DFT results

With BLYP, we obtain for O5Ti4 [I4/m] a calculated band gap of 0.00 eV. Calculations on a 2D sheet of FIPb with HSE06 yield a calculated smallest direct gap of 3.646 eV. With rVV10, we obtain for ReS6V2 [Cm] a formation energy of -0.93 eV per atom. Calculations on Ba2P3Pd2Pt2 [I-4m2] with HSE12s yield a volume of 20.1 Å³ per atom. With PET-OMat-S (machine-learned potential), we obtain for GeHf3Si2Ta3 [P-62m] a volume of 17.9 Å³ per atom. With optB88-vdW, we obtain for FeNTi2 [R-3m] a magnetic moment of 0.17 μB per atom. Calculations on Br6C18 [Fdd2] (at p = 4.5 GPa) with DD-RSH-CAM yield a calculated smallest direct gap of 1.934 eV. Calculations on BaS4Se2Ta2 [Cm] with GW (G₀W₀@PBEsol) yield a calculated smallest direct gap of 2.073 eV.